Simulation summary

According to r2SCAN+D3(BJ), W2Mo2TeS3Se4 (Pm) has an energy of formation of -0.73 eV/atom.